Relaxed structures from a DFT study of Si on P's site at the P core of the Lomer edge dislocation in InP (F-43m)

They can include metastable forms and reference structures, such as a clean host or a free molecule. Learned potentials proposed many of the starting structures, and made any amorphous part.

The defect in the dipole's cell (In280P279Si, charge +1), relaxed in r2SCAN:
560
Lattice="20.6708 -20.9767 -2.0937 20.6722 20.9767 2.0832 0 0 16.707" pbc="T T T"
In 20.696 -18.755 -0.005
P 18.727 -17.204 -0.006
P 22.861 -17.249 -0.005
In 21.263 -12.77 -0.005
In 25.398 -12.796 -0.006
In 17.212 -12.655 -0.006
In 13.134 -12.466 -0.008
P 23.348 -11.259 -0.006
P 27.554 -11.341 -0.007
P 19.282 -11.199 -0.005
P 11.024 -11.105 -0.004
P 15.233 -11.106 -0.004
In 8.921 -6.969 -0.003
In 13.123 -6.969 -0.004
In 17.197 -6.835 -0.005
In 21.21 -6.743 -0.006
In 25.365 -6.73 -0.007
In 29.588 -6.642 -0.007
In 33.805 -6.644 -0.008
P 11.022 -5.611 -0.004
P 6.942 -5.431 -0.003
P 15.102 -5.431 -0.004
P 19.126 -5.227 -0.005
P 23.238 -5.223 -0.006
P 27.417 -5.17 -0.007
P 35.978 -5.182 -0.009
P 31.695 -5.06 -0.008
In 9.086 -1.53 -0.003
In 12.956 -1.531 -0.004
In 1.546 -0.768 -0.001
In 5.638 -0.836 -0.002
In 16.402 -0.836 -0.005
In 20.489 -0.769 -0.005
In 24.668 -0.733 -0.006
In 34.339 -0.674 -0.009
In 38.687 -0.722 -0.01
In 28.939 -0.625 -0.007
In 33.488 2.72 2.027
P 20.222 -20.204 2.081
In 23.12 -15.775 2.084
In 18.999 -15.743 2.08
P 25.282 -14.308 2.08
P 21.109 -14.243 2.083
P 17.123 -14.072 2.09
In 19.3 -9.754 2.082
In 23.368 -9.757 2.082
In 27.551 -9.788 2.082
In 11.023 -9.712 2.084
In 15.23 -9.713 2.086
P 8.918 -8.343 2.094
P 13.127 -8.342 2.093
P 17.269 -8.252 2.083
P 25.452 -8.251 2.082
P 21.315 -8.217 2.083
P 29.621 -8.2 2.081
In 11.022 -4.251 2.083
In 7.025 -4.046 2.103
In 15.018 -4.045 2.102
In 18.912 -3.771 2.086
In 23.025 -3.74 2.084
In 27.275 -3.654 2.082
In 36.13 -3.68 2.09
In 31.709 -3.508 2.085
P 5.257 -2.277 2.093
P 16.785 -2.277 2.09
P 20.88 -2.218 2.085
P 25.046 -2.205 2.081
P 34.04 -2.16 2.096
P 38.34 -2.209 2.076
P 29.367 -2.111 2.075
In 8.53 2.037 2.126
In 13.511 2.037 2.125
In 4.212 2.201 2.101
In 17.828 2.201 2.098
In 22.012 2.221 2.086
In 26.108 2.258 2.081
In 37.266 2.257 2.058
In 29.927 2.768 2.066
P 11.021 3.235 2.094
P 6.475 3.615 2.083
P 15.567 3.614 2.081
P 19.851 3.727 2.085
P 23.984 3.772 2.083
P 27.812 4.079 2.086
P 35.573 4.087 2.099
P 31.717 4.469 2.094
In 8.946 8.028 2.088
In 13.098 8.028 2.087
In 17.317 8.179 2.084
In 21.455 8.204 2.083
In 25.506 8.323 2.081
In 29.585 8.514 2.077
P 11.022 9.618 2.086
P 15.162 9.634 2.085
P 19.37 9.713 2.084
P 23.435 9.776 2.082
P 27.485 9.871 2.08
In 25.52 14.142 2.081
In 17.357 14.237 2.084
In 21.508 14.232 2.083
P 23.59 15.749 2.082
P 19.48 15.75 2.083
P 9.116 -2.641 2.189
P 12.927 -2.641 2.188
In 20.691 -18.76 4.17
P 22.854 -17.253 4.17
P 18.721 -17.207 4.17
In 21.262 -12.77 4.171
In 25.398 -12.797 4.169
In 17.217 -12.646 4.176
In 13.134 -12.451 4.175
P 23.348 -11.259 4.17
P 27.553 -11.341 4.17
P 19.286 -11.192 4.173
P 11.022 -11.097 4.178
P 15.236 -11.1 4.178
In 8.94 -6.947 4.183
In 13.104 -6.947 4.182
In 17.2 -6.839 4.173
In 21.211 -6.742 4.172
In 25.365 -6.731 4.171
In 29.586 -6.646 4.171
In 33.804 -6.647 4.171
P 11.022 -5.572 4.203
P 6.934 -5.444 4.19
P 15.109 -5.443 4.188
P 19.128 -5.228 4.174
P 23.24 -5.223 4.173
P 27.417 -5.171 4.17
P 35.98 -5.191 4.179
P 31.692 -5.064 4.172
In 9.656 -1.164 4.243
In 12.385 -1.164 4.243
In 1.55 -0.762 4.178
In 5.699 -0.84 4.189
In 16.341 -0.84 4.186
In 20.49 -0.763 4.174
In 24.7 -0.731 4.168
In 38.681 -0.731 4.162
In 28.991 -0.639 4.165
In 34.394 -0.642 4.155
P 7.917 0.631 4.185
P 14.125 0.632 4.184
P 3.744 0.746 4.177
P 18.297 0.746 4.173
P 22.49 0.773 4.171
P 26.708 0.832 4.167
P 36.677 0.833 4.158
P 30.588 1.387 4.165
P 32.82 1.398 4.183
In 11.021 4.837 4.191
In 6.657 5.116 4.176
In 15.386 5.116 4.174
In 19.594 5.202 4.174
In 23.715 5.234 4.171
In 27.697 5.508 4.169
In 35.696 5.512 4.171
In 31.693 5.826 4.163
P 8.919 6.457 4.176
P 13.124 6.456 4.175
P 17.432 6.667 4.171
P 21.607 6.731 4.172
P 25.596 6.898 4.172
P 29.587 7.141 4.174
P 33.799 7.141 4.173
In 11.023 11.183 4.175
In 15.166 11.187 4.174
In 19.351 11.214 4.172
In 23.418 11.221 4.169
In 27.488 11.264 4.171
P 17.268 12.718 4.174
P 25.448 12.724 4.168
P 13.096 12.774 4.174
P 21.402 12.756 4.172
In 19.69 17.237 4.173
In 23.803 17.205 4.173
P 21.835 18.757 4.173
In 37.271 2.249 6.247
In 29.925 2.761 6.249
P 20.222 -20.204 6.26
In 23.117 -15.778 6.259
In 18.998 -15.746 6.26
P 25.277 -14.306 6.258
P 21.106 -14.245 6.259
P 17.12 -14.078 6.261
In 19.304 -9.75 6.261
In 23.37 -9.758 6.259
In 27.55 -9.789 6.259
In 11.022 -9.701 6.266
In 15.228 -9.702 6.264
P 8.917 -8.335 6.272
P 13.126 -8.335 6.271
P 17.273 -8.25 6.263
P 25.453 -8.251 6.259
P 21.319 -8.215 6.261
P 29.621 -8.203 6.259
In 11.021 -4.133 6.273
In 7.048 -4.012 6.271
In 14.994 -4.011 6.27
In 18.913 -3.765 6.263
In 23.029 -3.735 6.26
In 27.275 -3.656 6.257
In 36.116 -3.661 6.256
In 31.702 -3.507 6.258
P 9.071 -2.585 6.269
P 12.971 -2.584 6.269
P 5.245 -2.278 6.269
P 16.797 -2.277 6.266
P 20.887 -2.218 6.261
P 25.054 -2.203 6.258
P 38.333 -2.204 6.254
P 29.373 -2.112 6.257
P 34.021 -2.114 6.255
In 8.502 2.034 6.278
In 13.539 2.034 6.276
In 4.202 2.193 6.268
In 17.838 2.193 6.264
In 22.02 2.217 6.26
In 26.114 2.251 6.256
In 33.469 2.761 6.26
P 11.021 3.22 6.265
P 6.456 3.621 6.264
P 15.586 3.62 6.262
P 19.859 3.723 6.26
P 23.992 3.768 6.258
P 27.815 4.075 6.257
P 35.576 4.079 6.259
P 31.695 4.481 6.257
In 8.944 8.027 6.265
In 13.1 8.026 6.264
In 17.318 8.178 6.26
In 21.456 8.205 6.26
In 25.504 8.325 6.261
In 29.582 8.527 6.26
P 11.022 9.615 6.263
P 15.163 9.633 6.262
P 19.37 9.712 6.26
P 23.434 9.779 6.259
P 27.479 9.876 6.263
In 25.515 14.137 6.259
In 17.36 14.233 6.267
In 21.506 14.233 6.26
P 23.588 15.747 6.262
P 19.478 15.75 6.261
In 20.692 -18.759 8.349
P 22.854 -17.252 8.348
P 18.721 -17.207 8.35
In 21.263 -12.771 8.348
In 25.398 -12.798 8.347
In 17.217 -12.647 8.347
In 13.135 -12.453 8.35
P 23.348 -11.26 8.348
P 27.552 -11.342 8.346
P 19.286 -11.194 8.347
P 11.022 -11.101 8.349
P 15.237 -11.102 8.348
In 21.212 -6.74 8.349
In 25.366 -6.73 8.347
In 29.587 -6.645 8.346
In 33.804 -6.647 8.345
P 19.131 -5.228 8.349
P 23.242 -5.221 8.348
P 27.419 -5.17 8.346
P 35.971 -5.175 8.345
P 31.695 -5.06 8.345
In 16.329 -0.834 8.35
In 20.488 -0.762 8.348
In 24.699 -0.731 8.347
In 38.685 -0.732 8.344
In 28.984 -0.643 8.346
In 34.408 -0.646 8.345
P 18.296 0.743 8.349
P 22.491 0.772 8.348
P 26.708 0.832 8.347
P 36.679 0.833 8.344
P 30.578 1.386 8.345
P 32.811 1.383 8.345
In 15.391 5.119 8.35
In 19.597 5.198 8.348
In 23.718 5.23 8.347
In 27.701 5.503 8.346
In 35.693 5.506 8.345
In 31.694 5.826 8.345
P 13.124 6.452 8.35
P 17.438 6.668 8.349
P 21.61 6.728 8.347
P 25.6 6.894 8.347
P 29.589 7.139 8.346
P 33.8 7.138 8.345
In 23.415 11.222 8.348
In 27.488 11.275 8.35
P 25.442 12.726 8.349
P 21.399 12.756 8.349
In 19.686 17.239 8.348
In 23.802 17.211 8.35
P 21.827 18.758 8.348
In 8.945 -6.924 8.353
In 13.098 -6.924 8.351
In 17.196 -6.831 8.351
P 11.021 -5.546 8.352
P 6.932 -5.434 8.352
P 15.111 -5.434 8.351
In 9.652 -1.216 8.351
In 12.39 -1.217 8.351
In 1.552 -0.763 8.353
In 5.711 -0.834 8.352
P 7.934 0.62 8.352
P 14.107 0.62 8.35
P 3.745 0.744 8.353
In 11.021 4.826 8.351
In 6.651 5.12 8.352
P 8.919 6.453 8.351
In 11.022 11.18 8.351
In 15.166 11.185 8.351
In 19.351 11.212 8.351
P 17.268 12.715 8.354
P 13.095 12.772 8.352
P 20.221 -20.203 10.438
In 23.12 -15.775 10.434
In 19 -15.744 10.44
P 25.282 -14.309 10.437
P 21.109 -14.243 10.436
P 17.124 -14.073 10.432
In 19.301 -9.755 10.438
In 23.369 -9.757 10.435
In 27.551 -9.79 10.434
In 11.023 -9.707 10.438
In 15.227 -9.708 10.437
P 8.919 -8.339 10.431
P 13.126 -8.338 10.43
P 17.271 -8.254 10.436
P 25.453 -8.252 10.435
P 21.316 -8.218 10.436
P 29.621 -8.203 10.433
In 11.022 -4.131 10.43
In 7.048 -4.01 10.432
In 14.995 -4.011 10.431
In 18.913 -3.765 10.435
In 23.029 -3.735 10.436
In 27.275 -3.656 10.436
In 36.116 -3.661 10.433
In 31.702 -3.507 10.433
P 9.071 -2.584 10.434
P 12.972 -2.584 10.434
P 5.245 -2.277 10.436
P 16.798 -2.277 10.433
P 20.888 -2.217 10.437
P 25.054 -2.202 10.437
P 38.333 -2.204 10.433
P 29.373 -2.112 10.436
P 34.021 -2.114 10.435
In 8.502 2.034 10.425
In 13.538 2.034 10.424
In 4.202 2.193 10.437
In 17.839 2.193 10.433
In 22.02 2.217 10.436
In 37.271 2.249 10.44
In 26.114 2.251 10.438
In 29.925 2.761 10.441
In 33.469 2.761 10.43
P 11.021 3.221 10.437
P 6.456 3.622 10.439
P 15.586 3.62 10.437
P 19.859 3.723 10.437
P 23.992 3.768 10.436
P 27.815 4.075 10.435
P 35.576 4.079 10.431
P 31.695 4.481 10.433
In 8.943 8.026 10.437
In 13.1 8.025 10.436
In 17.318 8.176 10.438
In 21.456 8.202 10.435
In 25.504 8.324 10.434
In 29.581 8.525 10.433
P 11.022 9.613 10.439
P 15.162 9.631 10.438
P 19.371 9.709 10.438
P 23.434 9.777 10.435
P 27.479 9.874 10.434
In 25.52 14.145 10.437
In 17.353 14.242 10.438
In 21.504 14.234 10.437
P 23.584 15.748 10.436
P 19.474 15.753 10.437
In 20.697 -18.756 12.525
P 18.727 -17.205 12.527
P 22.861 -17.249 12.524
In 21.263 -12.769 12.525
In 25.398 -12.796 12.524
In 17.213 -12.655 12.527
In 13.134 -12.465 12.53
P 23.348 -11.259 12.524
P 27.554 -11.341 12.523
P 19.282 -11.198 12.527
P 11.024 -11.104 12.525
P 15.234 -11.107 12.523
In 8.94 -6.948 12.518
In 13.104 -6.948 12.517
In 17.2 -6.841 12.525
In 21.21 -6.742 12.524
In 25.365 -6.731 12.523
In 29.586 -6.646 12.521
In 33.804 -6.647 12.519
P 11.022 -5.572 12.498
P 6.935 -5.444 12.513
P 15.109 -5.444 12.511
P 19.127 -5.229 12.523
P 23.239 -5.224 12.523
P 27.417 -5.171 12.523
P 35.98 -5.191 12.51
P 31.692 -5.064 12.519
In 9.656 -1.161 12.459
In 12.385 -1.162 12.459
In 1.549 -0.761 12.528
In 5.698 -0.839 12.515
In 16.342 -0.839 12.513
In 20.491 -0.762 12.523
In 24.7 -0.731 12.527
In 38.681 -0.731 12.525
In 28.99 -0.639 12.528
In 34.395 -0.642 12.534
P 7.915 0.632 12.518
P 14.126 0.633 12.516
P 3.743 0.747 12.528
P 18.298 0.747 12.524
P 22.49 0.774 12.525
P 26.707 0.832 12.527
P 36.678 0.833 12.529
P 30.588 1.386 12.525
P 32.82 1.398 12.508
In 11.021 4.837 12.511
In 6.657 5.116 12.527
In 15.386 5.115 12.525
In 19.594 5.201 12.523
In 23.714 5.233 12.524
In 27.697 5.508 12.523
In 35.696 5.511 12.519
In 31.693 5.825 12.528
P 8.919 6.456 12.527
P 13.124 6.455 12.526
P 17.432 6.666 12.528
P 21.607 6.73 12.525
P 25.595 6.897 12.521
P 29.587 7.14 12.519
P 33.799 7.139 12.517
In 11.022 11.18 12.525
In 15.166 11.184 12.525
In 19.352 11.212 12.524
In 23.417 11.22 12.524
In 27.491 11.269 12.522
P 17.268 12.714 12.521
P 25.446 12.722 12.522
P 13.095 12.772 12.525
P 21.401 12.756 12.524
In 19.686 17.24 12.526
In 23.801 17.211 12.522
P 21.827 18.759 12.524
P 9.116 -2.64 14.512
P 12.928 -2.641 14.511
P 20.232 -20.201 14.613
In 23.122 -15.775 14.613
In 19.001 -15.741 14.614
P 25.284 -14.307 14.612
P 21.111 -14.243 14.613
P 17.114 -14.082 14.614
In 19.3 -9.755 14.615
In 23.369 -9.757 14.613
In 27.552 -9.788 14.612
In 11.023 -9.714 14.615
In 15.23 -9.715 14.612
P 8.918 -8.344 14.608
P 13.127 -8.343 14.607
P 17.269 -8.253 14.616
P 25.453 -8.251 14.612
P 21.315 -8.217 14.613
P 29.621 -8.2 14.611
In 11.022 -4.25 14.617
In 7.025 -4.045 14.598
In 15.018 -4.046 14.597
In 18.912 -3.771 14.611
In 23.025 -3.74 14.611
In 27.275 -3.654 14.611
In 36.13 -3.68 14.599
In 31.709 -3.508 14.606
P 5.257 -2.278 14.611
P 16.786 -2.277 14.608
P 20.881 -2.218 14.611
P 25.046 -2.205 14.614
P 34.04 -2.16 14.594
P 38.34 -2.209 14.611
P 29.367 -2.111 14.617
In 8.53 2.037 14.577
In 13.511 2.037 14.575
In 4.212 2.201 14.604
In 17.828 2.201 14.6
In 22.012 2.221 14.61
In 26.108 2.257 14.614
In 37.267 2.257 14.629
In 29.927 2.767 14.625
P 11.021 3.235 14.607
P 6.474 3.615 14.621
P 15.567 3.614 14.619
P 19.851 3.727 14.612
P 23.984 3.771 14.613
P 27.812 4.078 14.606
P 35.573 4.087 14.591
P 31.717 4.469 14.597
In 8.946 8.028 14.614
In 13.098 8.027 14.613
In 17.317 8.179 14.614
In 21.455 8.204 14.613
In 25.505 8.323 14.611
In 29.586 8.515 14.614
P 11.022 9.617 14.616
P 15.162 9.633 14.615
P 19.37 9.713 14.614
P 23.435 9.777 14.613
P 27.484 9.869 14.609
In 25.516 14.137 14.61
In 17.36 14.232 14.608
In 21.507 14.233 14.612
P 23.589 15.747 14.61
P 19.478 15.75 14.612
In 33.488 2.719 14.664
P 7.951 0.658 16.705
P 14.09 0.658 16.703
P 3.729 0.773 16.706
P 18.311 0.773 16.702
P 22.472 0.779 16.702
P 26.659 0.828 16.701
P 36.682 0.817 16.697
Si 32.795 1.335 16.699
P 30.508 1.374 16.699
In 11.021 4.836 16.704
In 6.66 5.121 16.705
In 15.383 5.12 16.703
In 19.591 5.201 16.702
In 23.714 5.234 16.701
In 27.699 5.502 16.699
In 35.69 5.487 16.698
In 31.697 5.794 16.699
P 8.922 6.458 16.705
P 13.122 6.457 16.704
P 17.431 6.667 16.703
P 21.605 6.73 16.702
P 25.599 6.895 16.7
P 29.597 7.126 16.699
P 33.798 7.124 16.698
In 11.023 11.183 16.704
In 15.166 11.187 16.703
In 19.351 11.215 16.702
In 23.417 11.221 16.702
In 27.488 11.263 16.697
P 17.268 12.718 16.702
P 25.448 12.724 16.701
P 13.096 12.774 16.704
P 21.402 12.756 16.701
In 19.69 17.237 16.701
In 23.803 17.205 16.698
P 21.835 18.757 16.699
